| Formula | Case | Method | Remark | Result |
|---|---|---|---|---|
| isolated neutral Sc–Ir diatomic system | lowest-energy state found, separate α and β spatial orbitals | scalar-relativistic ωB97M-V | unlike r2SCAN's | net number of unpaired spins (0.3 Å apart) 2 |
| an isolated pair of neutral Ga and Se atoms | lowest electronic state found, spin-unrestricted | scalar-relativistic Hartree-Fock | unlike r2SCAN's | net number of unpaired spins (0.25 Å apart) 3 |
| isolated neutral Ca–Au diatomic system | lowest-energy state found, separate α and β spatial orbitals | scalar-relativistic r²SCAN | - | net number of unpaired spins (0.3 Å apart) 1; net number of unpaired spins (0.35 Å apart) 1; net number of unpaired spins (0.4 Å apart) 1; net number of unpaired spins (0.45 Å apart) 1; net number of unpaired spins (0.5 Å apart) 3; net number of unpaired spins (0.6 Å apart) 3 |
| isolated neutral Cl–Br diatomic system | lowest-energy state found, separate α and β spatial orbitals | scalar-relativistic r²SCAN | - | net number of unpaired spins (1.8 Å apart) 0.00; net number of unpaired spins (2 Å apart) 0.00 |
| isolated neutral B–Cs diatomic system | lowest-energy state found, separate α and β spatial orbitals | scalar-relativistic LDA | unlike r2SCAN's | net number of unpaired spins (0.35 Å apart) 0.00; net number of unpaired spins (0.6 Å apart) 0.00 |
| isolated neutral La–W diatomic system | lowest-energy state found, separate α and β spatial orbitals | scalar-relativistic ωB97M-V | unlike r2SCAN's | net number of unpaired spins (1.8 Å apart) 3; net number of unpaired spins (2 Å apart) 3 |
| isolated neutral O–Cu diatomic system | lowest-energy state found, separate α and β spatial orbitals | scalar-relativistic r²SCAN | - | net number of unpaired spins (0.4 Å apart) 1; net number of unpaired spins (0.45 Å apart) 1; net number of unpaired spins (0.5 Å apart) 1; net number of unpaired spins (0.6 Å apart) 1; net number of unpaired spins (0.7 Å apart) 1; net number of unpaired spins (0.8 Å apart) 1 |
| isolated neutral Ge–Zr diatomic system | lowest-energy state found, separate α and β spatial orbitals | scalar-relativistic Hartree-Fock | unlike r2SCAN's | net number of unpaired spins (0.35 Å apart) 2; net number of unpaired spins (2.2 Å apart) 4 |
| an isolated pair of neutral N and Co atoms | lowest electronic state found, spin-unrestricted | scalar-relativistic Hartree-Fock | unlike r2SCAN's | net number of unpaired spins (0.45 Å apart) 4; net number of unpaired spins (1.1 Å apart) 4; net number of unpaired spins (1.2 Å apart) 4; net number of unpaired spins (1.3 Å apart) 4; net number of unpaired spins (1.4 Å apart) 2 |
| isolated neutral Nb–Ta diatomic system | lowest-energy state found, separate α and β spatial orbitals | scalar-relativistic LDA | unlike r2SCAN's | net number of unpaired spins (1.6 Å apart) 0.00; net number of unpaired spins (2 Å apart) 2 |
| isolated neutral Cr–Ni diatomic system | lowest-energy state found, separate α and β spatial orbitals | scalar-relativistic CCSD(T) | unlike r2SCAN's | net number of unpaired spins (1.2 Å apart) 2 |
| isolated neutral Tc–W diatomic system | lowest-energy state found, separate α and β spatial orbitals | scalar-relativistic r²SCAN | - | net number of unpaired spins (1.2 Å apart) 1; net number of unpaired spins (1.3 Å apart) 1; net number of unpaired spins (1.4 Å apart) 1; net number of unpaired spins (1.5 Å apart) 1; net number of unpaired spins (1.6 Å apart) 1; net number of unpaired spins (1.8 Å apart) 1 |
| an isolated pair of neutral Mn and Sn atoms | lowest electronic state found, spin-unrestricted | scalar-relativistic r²SCAN | spin-contaminated, so the true ground state's may differ | net number of unpaired spins (2 Å apart) 3; net number of unpaired spins (2.2 Å apart) 3; net number of unpaired spins (2.4 Å apart) 3 |
| isolated neutral Mg–Br diatomic system | lowest-energy state found, separate α and β spatial orbitals | scalar-relativistic r²SCAN | - | net number of unpaired spins (1.2 Å apart) 1; net number of unpaired spins (1.3 Å apart) 1; net number of unpaired spins (1.4 Å apart) 1; net number of unpaired spins (1.5 Å apart) 1; net number of unpaired spins (1.6 Å apart) 1; net number of unpaired spins (1.8 Å apart) 1 |
| an isolated pair of neutral Mg atoms | lowest electronic state found, spin-unrestricted | scalar-relativistic r²SCAN | - | net number of unpaired spins (0.8 Å apart) 2; net number of unpaired spins (0.9 Å apart) 2; net number of unpaired spins (1 Å apart) 2; net number of unpaired spins (1.1 Å apart) 2; net number of unpaired spins (1.2 Å apart) 2; net number of unpaired spins (1.3 Å apart) 2 |
| isolated neutral Al–Sn diatomic system | lowest-energy state found, separate α and β spatial orbitals | scalar-relativistic Hartree-Fock | unlike r2SCAN's | net number of unpaired spins (0.3 Å apart) 1; net number of unpaired spins (2 Å apart) 3 |
| isolated neutral Sr–Pt diatomic system | lowest-energy state found, separate α and β spatial orbitals | scalar-relativistic PBE0 | unlike r2SCAN's | net number of unpaired spins (0.45 Å apart) 2 |
| isolated neutral Ag–Au diatomic system | lowest-energy state found, separate α and β spatial orbitals | scalar-relativistic r²SCAN | - | net number of unpaired spins (0.4 Å apart) 2; net number of unpaired spins (0.45 Å apart) 2; net number of unpaired spins (0.5 Å apart) 2; net number of unpaired spins (0.6 Å apart) 0.00; net number of unpaired spins (0.7 Å apart) 0.00; net number of unpaired spins (0.8 Å apart) 0.00 |
| isolated neutral S–Re diatomic system | lowest-energy state found, separate α and β spatial orbitals | scalar-relativistic r²SCAN | - | net number of unpaired spins (2 Å apart) 5 |
| isolated neutral Mg–Ca diatomic system | lowest-energy state found, separate α and β spatial orbitals | scalar-relativistic MP2 | less sure, as one determinant describes the pair poorly; unlike r2SCAN's | net number of unpaired spins (2.6 Å apart) 0.00; net number of unpaired spins (2.8 Å apart) 0.00 |
| an isolated pair of neutral Xe and Pt atoms | lowest electronic state found, spin-unrestricted | scalar-relativistic CCSD(T) | unlike r2SCAN's | net number of unpaired spins (0.7 Å apart) 2 |
| an isolated pair of neutral Pd and Cs atoms | lowest electronic state found, spin-unrestricted | scalar-relativistic r²SCAN | - | net number of unpaired spins (2.4 Å apart) 1 |
| isolated neutral C–Re diatomic system | lowest-energy state found, separate α and β spatial orbitals | scalar-relativistic r²SCAN | - | net number of unpaired spins (0.5 Å apart) 1; net number of unpaired spins (0.6 Å apart) 1; net number of unpaired spins (0.7 Å apart) 1; net number of unpaired spins (0.8 Å apart) 3; net number of unpaired spins (1 Å apart) 3; net number of unpaired spins (1.1 Å apart) 3 |
| isolated neutral Be–Ir diatomic system | lowest-energy state found, separate α and β spatial orbitals | scalar-relativistic r²SCAN | - | net number of unpaired spins (0.45 Å apart) 1; net number of unpaired spins (0.5 Å apart) 1; net number of unpaired spins (0.6 Å apart) 1; net number of unpaired spins (0.7 Å apart) 1; net number of unpaired spins (0.8 Å apart) 1; net number of unpaired spins (0.9 Å apart) 1 |